Compound & System & Method & Remark & Segregation energy from an interstitial site in bulk Mo (negative if bound) (most stable site) [eV] \\
\hline
bcc Mo Σ5 (310)[001] symmetrical tilt grain boundary with H impurity & one segregated atom for every 0.78 nm² of boundary & RPBE & the same calculation in r2SCAN missed its lab check & -0.74 \\